Calculations on Ge<sub>2</sub>HI in P3m1, trigonal with r²SCAN+rVV10 yield an electron effective mass of 0.06 m₀.